First-principles data

At the BEEF-vdW level, BC₂V₆ in R3̄ ((0001)-plane biaxial strain: -1%) shows a computed band gap Eg of 0.0 eV.